Computed values

We ran HSE12s on the (010) face of Sr3Ir2Ga4 (#12) (6.7 Å thick layer) and found that its theoretical electronic band gap is 0.00 eV.
When the (11-20) surface of SrBeAsH (P3m1) (4.0 Å film) is calculated with DFT-PBEsol, the theoretical electronic band gap is 1.56 eV.
When the (100) surface of Sr2SiO4 (P21/m) (10.4 Å film) is calculated with HISS, the theoretical electronic band gap is 5.39 eV.
When Sr2Ag2In (#15) is calculated with HSE12s, the theoretical electronic band gap is 0.00 eV.
When the (100) face of TiAlN (#119) (6.2 Å thick layer) is calculated with DFT (LDA), the theoretical electronic band gap is 0.00 eV.
When the (11-20) surface of Sr2PdCuAs2 (P-6m2) (8.4 Å film) is calculated with DFT-r2SCAN, the theoretical electronic band gap is 0.00 eV.
When the (110) surface of LaYAgCu (P4mm) (5.0 Å film) is calculated with HISS, the theoretical electronic band gap is 0.00 eV.
When TaRu3Al2 (#123) is calculated with HISS+SOC, the theoretical electronic band gap is 0.00 eV.
We ran GW (G0W0 from r2SCAN) on MgBe3Ge4P8 (C2) and found that its theoretical electronic band gap is 1.90 eV.
When the (11-20) face of Mg2PbS3 (#164) (9.5 Å thick layer) is calculated with WC, the theoretical electronic band gap is 0.77 eV.
We ran DFT-HSE06 on the (001) surface of Ta4Nb (I4/m) (11.5 Å film) and found that its theoretical electronic band gap is 0.00 eV.
When a (11-20)-oriented film of HfTiNi2 (ca. 8 Å thick, in the ordered crystal's own setting, outermost Ni sites occupied by Pt) is calculated with DFT-HSE06, the theoretical electronic band gap is 0.00 eV.